First-principles data

Crystal	Symmetry	Case	Theory	Remark	Result
monoclinic gallium oxide	-	Zr–vacancy defect pair (Zr_{Ga}–V_{Ga}), charge state -2, at the Ga site coordinated by 4 O at 1.84–1.87 Å	r2SCAN	such values missed their lab check, which had only other elements	initial-state Ga 2p binding-energy shift from the perfect crystal (mean over 4 atoms 2.9 Å from the defect's centre) -0.53 eV; initial-state Ga 2p binding-energy shift from the perfect crystal (mean over 3 atoms 3.4 Å from the defect's centre) -0.57 eV
hydroxylated m-HfO2(-111) termination (per nm²: 2.3 terminal OH, 2.3 μ-OH, 2.3 H2O)	-	surface Hf atom (bonded to 6 O, and to N of the adsorbate; 1.9 Å below the adsorbate-free surface's top heavy atom) beside reacted Sn(NMe2)4 (turned into C8H25N4Sn (with H from the slab, on Hf and O)), adsorbed at a surface density of 0.76 × 10¹⁴ per cm²	r2SCAN ΔSCF on r2SCAN+rVV10 geometries	its lab check passed, but had no case like this; other products may be lower; less sure for a transition metal in a compound	core-level Hf 4f7/2 binding-energy shift (relative to the substrate's own line) 0.06 eV; initial-state part of the Hf 4f7/2 shift (relative to the substrate's own line) 0.08 eV; final-state (screening) part of the Hf 4f7/2 shift (relative to the substrate's own line) -0.02 eV
reaction HI* → H* + I* on Si-terminated MnP-type RhSi(011) (axes b < a < c) precovered with 8.8 I per nm²	-	surface cell area 1.58 nm²	optB88-vdW//rev-vdW-DF2	the same calculation in rev-vdW-DF2 missed its lab check on clean surfaces' barriers; the layer rearranges into a higher form than its reference, and a lower one may exist; the barrier may be too high, as the path starts above the reactants' lowest state; the barrier may be too low, as DFT didn't follow the whole path	reverse activation barrier from the separately adsorbed products 0.87 eV
alpha-calcium fluoride	-	Co at an interstitial site (Co_{i})	r2SCAN	-	Bader charge of the Co atom (defect charge +3) 1.84 e; Bader charge of the Co atom (defect charge +2) 1.45 e; Bader charge of the Co atom (defect charge +1) 0.84 e; Bader charge of the Co atom (defect charge 0) 0.31 e; Bader charge of the Co atom (defect charge -1) -0.38 e; Bader charge of the Co atom (defect charge -2) -0.86 e
CH3F adsorbed on Si/Ti-terminated C54-TiSi2(131) (axes a < b < c)	-	-	RPBE//rev-vdW-DF2	the same calculation in rev-vdW-DF2 missed its lab check	adsorption energy (negative if bound) -0.35 eV; formation energy (against CH4(g), HF(g) and H2(g)) 0.86 eV
theta-alumina	#12	Ga–Si defect pair (Ga_{Al}–Si_{Al}), charge state +1, C1 symmetry	PBEsol at r2SCAN's lattice	-	mean distance from Si to 4 O neighbours (for the defect's Si) 1.654 Å
SiH2I2* → SiH2I* + I* on NiSi2(111), Si-terminated, 5.2 CH2CHCH2 nm⁻² precoverage	-	surface cell area 1.15 nm²	harmonic transition-state theory on optB88-vdW//rev-vdW-DF2	the same calculation in rev-vdW-DF2 missed its lab check on clean surfaces' barriers; the layer has a lower arrangement that the search missed; the barrier may be too high, as the path starts above the reactants' lowest state; the surface itself rearranges; the layer rearranges into a higher form than its reference, and a lower one may exist; the search may have missed a lower arrangement of the layer; only an estimate, as no saddle converged	log10 of the reaction probability per collision from the gas (300 °C, if the layer doesn't block it) -14.1
breakdown of Pt(CH3)(CO)2 already adsorbed on platinum (111) into Pt(CH3)(CO)* and CO*	-	-	harmonic transition-state theory on RPBE//rev-vdW-DF2	-	log10 of the backward rate constant in s⁻¹ (300 °C, per site at unit coverages) 8.9
Dy2O3	Ia-3, cubic	Pd incorporated on the Dy sublattice, site 8a, first coordination shell 6 × O, average site–O distance 2.28 Å	HSE06	-	zero phonon line (electron capture at charge 0) 2.88 eV; relaxation energy (electron capture at charge 0) 1.42 eV; mean phonon energy (electron capture at charge 0) 62 meV; lower bound on the Huang Rhys factor (electron capture at charge 0) 22.9; classical barrier to nonradiative capture (electron capture at charge 0) 0.37 eV; emission peak if radiative (electron capture at charge 0) 1.45 eV
a-GaZnO (Ga:Zn = 5:1)	-	O atom (neighbours Ga at 1.82 Å (which has 4 O), Ga at 1.83 Å (4 O), Zn at 2.11 Å (5 O); 2.65 Å from the defect) at an O vacancy (charge +2; the missing O was bonded to 3 Ga; nearest metals Ga at 2.3 Å, Ga at 2.3 Å, Ga at 2.6 Å, Ga at 2.8 Å and Ga at 3.5 Å), spectrum broadened by 1 eV, photon energies calibrated using the experimental ZnO peak	r2SCAN with half a core hole	such values missed their lab check; a learned potential made the glass	onset of the O K-edge absorption (where the cross-section reaches 0.25 Mb) 532.37 eV; centroid of the O K-edge absorption (over 528 to 548 eV) 539.09 eV; peak energy of the O K-edge absorption (1st of 3 peaks) 535.5 eV; peak energy of the O K-edge absorption (2nd of 3 peaks) 537.2 eV; peak energy of the O K-edge absorption (3rd of 3 peaks) 541.8 eV
hydroxylated bixbyite Y2O3(111), with 3.1 bridging OH per nm²	-	etch step HF(g) → F (on 1 Y) + H (on 1 O) (HF splitting its H-F bond, starting over Y and O), 1.94 nm² cell	RPBE//r2SCAN+rVV10	not checked against measurements	reaction energy (from the separated reactants to the product) -1.42 eV
protolytic elimination of HCl from SnCl3I + HI to form SnCl2I2 in the gas phase	-	-	CCSD(T)//ωB97X-D3(BJ)	-	reaction enthalpy at 298 K -24.2 kJ/mol
adsorbed Si2H6 reacting with adsorbed I to give adsorbed SiH3SiH2 plus adsorbed HI on the Si-terminated (10-12) surface of NbSi2 precovered with 5.2 I per nm²	-	surface cell area 1.53 nm²	harmonic transition-state theory on RPBE//rev-vdW-DF2	the layer rearranges into a higher form than its reference, and a lower one may exist; the barrier may be too high, as the path starts above the reactants' lowest state	log10 of the backward rate constant in s⁻¹ (300 °C, per site at unit coverages) -13.2
CH3O adsorbed on Ru(0001) precovered with 1.3 hfac per nm²	-	1.59 nm² cell, hfac: hexafluoroacetylacetonate	r2SCAN+rVV10//rev-vdW-DF2	the same calculation in rev-vdW-DF2 missed its lab check on clean surfaces; the clean surface's cell may differ in width	change in adsorption energy from the clean surface (positive if weaker) -0.15 eV
GaAs (gallium arsenide)	-	B–vacancy defect pair (B_{Ga}–V_{Ga}), charge 0, spin 3/2, about Cs symmetry, nucleus: As with 4 Ga at 2.45 to 2.47 Å, 7.27 Å from the atom with the most spin, mean of 2 alike	PBEsol on HSE06 geometries	the ground state is unsure; not a gapped ground state in this method; rough, as it's sensitive to the k-mesh	quadrupole coupling eQVzz/h of ⁷⁵As 18.8 MHz
substitutional Zn on a top-layer N site of the TiN(100) surface	-	optimized geometry has Zn off its nominal site	RPBE on rescaled rev-vdW-DF2 geometries	the same calculation in rev-vdW-DF2 missed its lab check on pure metals; run without spin, though it may be magnetic	substitution energy (Zn taken from solid Zn, N returned to gaseous NH3 minus 3/2 H2) 1.98 eV; segregation energy (from the like site 4.3 Å deep, negative if this site is favored) -3.80 eV